Calculated properties

crystal, system, functional, remark, intrinsic-atomic-orbital (IAO) charge of Si (ground state) [e]
SiO2 on Si(001) under 1.5% biaxial tension, Si atom (bonded to 3 O at 1.62 to 1.64 Å and 1 Si at 2.42 Å; 1.2 Å from the defect's centre; 3.2 Å into the amorphous SiO2 from the interface) at an O vacancy (charge 0; 2.6 Å into the amorphous SiO2 from the interface) in a stack, HSE06, one small model of the interface, 1.40
SiO2/4H-SiC stack with (0001) and (000-1) interfaces, Si atom (bonded to 4 C at 1.88 to 1.89 Å; 6.4 Å into the 4H-SiC from the interface at the C face (000-1) of 4H-SiC) in a stack, HSE06, one small model of the interface, 1.06
La-doped HfO2/SiO2 on Si(001), Si atom (bonded to 4 O at 1.61 to 1.63 Å; 2.2 Å into the amorphous SiO2 from the SiO2/HfO2 interface nearest the channel's upper face) in a stack, HSE06, one small model of the interface, 1.77
Hf0.5Zr0.5O2/SiO2 gate stack on Si(001), Si atom (bonded to 4 O at 1.62 to 1.64 Å; 2.4 Å into the amorphous SiO2 from the Si/SiO2 interface at the channel's lower face) in a stack, HSE06, one small model of the interface, 1.83